Calculated properties

At the r²SCAN level, CaScZnGa (F-43m) shows a bare conduction-electron plasma energy E$_{p}$ of 4.15 eV, a lowest plasmon energy of 12.98 eV, a solar absorptance α$_{s}$ (opaque) of 42 %, a T$_{vis}$ of a 10 nm film of 25 % and an average imaginary part of the interband relative permittivity (800–2500 nm) of 33.
At the r²SCAN level, Nb$_{3}$S$_{4}$ (P6$_{3}$/m) shows a bare conduction-electron plasma energy E$_{p}$ of 1.72 eV, a minimum Drude plasma frequency over polarization directions of 0.87 eV, a lowest plasmon energy of 21.92 eV, a solar absorptance α$_{s}$ (opaque) of 58 %, a T$_{vis}$ of a 10 nm film of 31 % and a hyperbolic bandwidth of 0.00 eV.
At the r²SCAN+rVV10 level, CuSr$_{2}$SbP (Cmc2$_{1}$) shows a bare conduction-electron plasma energy E$_{p}$ of 2.62 eV, a minimum Drude plasma frequency over polarization directions of 0.41 eV, a lowest plasmon energy of 12.74 eV, a solar absorptance α$_{s}$ (opaque) of 65 %, a T$_{vis}$ of a 10 nm film of 49 % and a hyperbolic bandwidth of 0.77 eV.
According to r²SCAN+rVV10, SnBa$_{5}$Cl$_{5}$ (C2/m) has a bare conduction-electron plasma energy E$_{p}$ of 2.03 eV, a minimum Drude plasma frequency over polarization directions of 1.73 eV, a solar absorptance α$_{s}$ (opaque) of 78 %, a T$_{vis}$ of a 10 nm film of 70 %, a hyperbolic bandwidth of 0.00 eV and an average imaginary part of the interband relative permittivity (800–2500 nm) of 3.5.
At the r²SCAN level, Ga$_{6}$Er (P4/nbm) shows a bare conduction-electron plasma energy E$_{p}$ of 4.74 eV, a minimum Drude plasma frequency over polarization directions of 3.40 eV, a lowest plasmon energy of 14.20 eV, a Q$_{LSP}$ (−ε′/ε″) at 633 nm of 0.05, a solar absorptance α$_{s}$ (opaque) of 34 % and a T$_{vis}$ of a 10 nm film of 11 %.
At the r²SCAN level, Mg3IrPd2Ga3 (P-62m) shows a bare conduction-electron plasma energy E$_{p}$ of 4.59 eV, a minimum Drude plasma frequency over polarization directions of 4.50 eV, a lowest plasmon energy of 16.25 eV, a Q$_{LSP}$ (−ε′/ε″) at 633 nm of 0.85, a solar absorptance α$_{s}$ (opaque) of 35 % and a T$_{vis}$ of a 10 nm film of 32 %.
According to r²SCAN, ZnPt$_{6}$Rh (P4/mmm) has a bare conduction-electron plasma energy E$_{p}$ of 5.57 eV, a minimum Drude plasma frequency over polarization directions of 4.86 eV, a Q$_{LSP}$ (−ε′/ε″) at 633 nm of 0.70, a solar absorptance α$_{s}$ (opaque) of 27 %, a T$_{vis}$ of a 10 nm film of 16 % and a hyperbolic bandwidth of 0.00 eV.
According to r²SCAN, Ir$_{2}$BaGeB (I4mm) has a bare conduction-electron plasma energy E$_{p}$ of 2.98 eV, a minimum Drude plasma frequency over polarization directions of 2.45 eV, a lowest plasmon energy of 11.88 eV, a solar absorptance α$_{s}$ (opaque) of 57 %, a T$_{vis}$ of a 10 nm film of 37 % and a hyperbolic bandwidth of 0.00 eV.
According to r²SCAN, NiCr (P4/mmm) has a bare conduction-electron plasma energy E$_{p}$ of 4.16 eV, a minimum Drude plasma frequency over polarization directions of 3.72 eV, a lowest plasmon energy of 10.92 eV, a solar absorptance α$_{s}$ (opaque) of 39 %, a T$_{vis}$ of a 10 nm film of 10 % and a hyperbolic bandwidth of 0.00 eV.
At the r²SCAN level, Ac$_{2}$CaSi$_{2}$ (P4/mbm) shows a bare conduction-electron plasma energy E$_{p}$ of 2.10 eV, a minimum Drude plasma frequency over polarization directions of 2.02 eV, a lowest plasmon energy of 12.11 eV, a solar absorptance α$_{s}$ (opaque) of 52 %, a T$_{vis}$ of a 10 nm film of 26 % and a hyperbolic bandwidth of 0.00 eV.
At the r²SCAN level, AuYSi$_{2}$ (P2$_{1}$/m) shows a bare conduction-electron plasma energy E$_{p}$ of 2.87 eV, a minimum Drude plasma frequency over polarization directions of 2.28 eV, a lowest plasmon energy of 15.23 eV, a solar absorptance α$_{s}$ (opaque) of 43 %, a T$_{vis}$ of a 10 nm film of 22 % and a hyperbolic bandwidth of 0.00 eV.
At the r²SCAN level, Ta3IrAl2C (Fd-3m) shows a bare conduction-electron plasma energy E$_{p}$ of 2.60 eV, a lowest plasmon energy of 20.57 eV, a solar absorptance α$_{s}$ (opaque) of 43 %, a T$_{vis}$ of a 10 nm film of 24 % and an average imaginary part of the interband relative permittivity (800–2500 nm) of 43.
According to r²SCAN, Ga$_{6}$Rh$_{4}$Sr (P-6m2) has a bare conduction-electron plasma energy E$_{p}$ of 4.17 eV, a minimum Drude plasma frequency over polarization directions of 3.28 eV, a lowest plasmon energy of 14.46 eV, a Q$_{LSP}$ (−ε′/ε″) at 633 nm of 0.47, a solar absorptance α$_{s}$ (opaque) of 32 % and a T$_{vis}$ of a 10 nm film of 26 %.
According to r²SCAN, Ta3Ru (Cmcm) has a bare conduction-electron plasma energy E$_{p}$ of 4.88 eV, a minimum Drude plasma frequency over polarization directions of 4.29 eV, a lowest plasmon energy of 15.58 eV, a Q$_{LSP}$ (−ε′/ε″) at 633 nm of 0.17, a solar absorptance α$_{s}$ (opaque) of 34 % and a T$_{vis}$ of a 10 nm film of 14 %.
According to r²SCAN, Pt$_{4}$Sr$_{2}$Ge$_{3}$Si (P-4m2) has a bare conduction-electron plasma energy E$_{p}$ of 4.90 eV, a minimum Drude plasma frequency over polarization directions of 2.78 eV, a lowest plasmon energy of 13.07 eV, a Q$_{LSP}$ (−ε′/ε″) at 633 nm of 0.89, a solar absorptance α$_{s}$ (opaque) of 36 % and a T$_{vis}$ of a 10 nm film of 40 %.
According to r²SCAN, Ta2NbB6 (P6/mmm) has a bare conduction-electron plasma energy E$_{p}$ of 8.64 eV, a minimum Drude plasma frequency over polarization directions of 8.56 eV, a lowest plasmon energy of 23.71 eV, a Q$_{LSP}$ (−ε′/ε″) at 633 nm of 0.82, a solar absorptance α$_{s}$ (opaque) of 23 % and a T$_{vis}$ of a 10 nm film of 22 %.
According to r²SCAN, Al$_{5}$PtNiLa (Imm2) has a bare conduction-electron plasma energy E$_{p}$ of 4.85 eV, a minimum Drude plasma frequency over polarization directions of 4.35 eV, a lowest plasmon energy of 14.89 eV, a solar absorptance α$_{s}$ (opaque) of 42 %, a T$_{vis}$ of a 10 nm film of 20 % and a hyperbolic bandwidth of 0.00 eV.
At the r²SCAN level, Au$_{5}$Ag$_{3}$ (Pmm2) shows a bare conduction-electron plasma energy E$_{p}$ of 7.92 eV, a minimum Drude plasma frequency over polarization directions of 7.64 eV, a Q$_{LSP}$ (−ε′/ε″) at 633 nm of 5.7, a solar absorptance α$_{s}$ (opaque) of 18 %, a T$_{vis}$ of a 10 nm film of 63 % and a hyperbolic bandwidth of 0.00 eV.
According to r²SCAN, Mg3RuZn8 (P3m1) has a bare conduction-electron plasma energy E$_{p}$ of 2.44 eV, a minimum Drude plasma frequency over polarization directions of 2.07 eV, a lowest plasmon energy of 13.26 eV, a Q$_{LSP}$ (−ε′/ε″) at 633 nm of 0.00, a solar absorptance α$_{s}$ (opaque) of 36 % and a T$_{vis}$ of a 10 nm film of 12 %.
At the r²SCAN level, In$_{2}$Zn$_{2}$MgSr (P-3m1) shows a bare conduction-electron plasma energy E$_{p}$ of 4.94 eV, a minimum Drude plasma frequency over polarization directions of 4.55 eV, a lowest plasmon energy of 11.26 eV, a Q$_{LSP}$ (−ε′/ε″) at 633 nm of 0.22, a solar absorptance α$_{s}$ (opaque) of 36 % and a T$_{vis}$ of a 10 nm film of 16 %.
At the r²SCAN level, Al$_{7}$Cu$_{5}$Ca (Imm2) shows a bare conduction-electron plasma energy E$_{p}$ of 5.23 eV, a minimum Drude plasma frequency over polarization directions of 4.79 eV, a lowest plasmon energy of 15.78 eV, a Q$_{LSP}$ (−ε′/ε″) at 633 nm of 0.08, a solar absorptance α$_{s}$ (opaque) of 34 % and a T$_{vis}$ of a 10 nm film of 13 %.
At the r²SCAN level, In$_{2}$Zn$_{9}$Y$_{3}$ (Immm) shows a bare conduction-electron plasma energy E$_{p}$ of 4.13 eV, a minimum Drude plasma frequency over polarization directions of 3.26 eV, a lowest plasmon energy of 13.05 eV, a Q$_{LSP}$ (−ε′/ε″) at 633 nm of 0.32, a solar absorptance α$_{s}$ (opaque) of 37 % and a T$_{vis}$ of a 10 nm film of 24 %.
According to r²SCAN, Y$_{5}$P$_{4}$O (I4) has a bare conduction-electron plasma energy E$_{p}$ of 3.15 eV, a minimum Drude plasma frequency over polarization directions of 2.90 eV, a lowest plasmon energy of 1.15 eV, an above-plasmon transparency window width of 0.47 eV, a solar absorptance α$_{s}$ (opaque) of 65 % and a T$_{vis}$ of a 10 nm film of 47 %.
According to r²SCAN, Y4MgRuCu2 (R-3m) has a bare conduction-electron plasma energy E$_{p}$ of 4.07 eV, a minimum Drude plasma frequency over polarization directions of 3.95 eV, a lowest plasmon energy of 12.17 eV, a Q$_{LSP}$ (−ε′/ε″) at 633 nm of 0.03, a solar absorptance α$_{s}$ (opaque) of 43 % and a T$_{vis}$ of a 10 nm film of 31 %.